Q: What does PET-OMat-S (machine-learned potential) give for VRe [No. 221]?
A: The relative energy vs. the Imma polymorph is -32.02 meV/atom.